LAK + Boltzmann transport with a constant mean free path predicts that Ni2Zn3Si (Fd-3m, No. 227) (r2SCAN structure) (remark: the same calculation in r2SCAN missed its lab check) has a Hall carrier density at 295 K from the absolute value of the average Hall coefficient of 2.84 ×10²² cm⁻³ and a Hall mobility at 295 K divided by the mean free path in nm of 1.69 cm² V⁻¹ s⁻¹.
BEEF-vdW on rev-vdW-DF2 geometries predicts that an ordered monolayer of the sulfonic acid C4H10O3S (R-SO3H → RSO3* + ½ H2, R = butyl) on bare Mo(110) substrate (3.58 molecules per nm², 1 per cell) (remark: this kind of calculation missed its lab check; such changes were mostly too negative) has a Φ_coated − Φ_uncoated of -2.49 eV.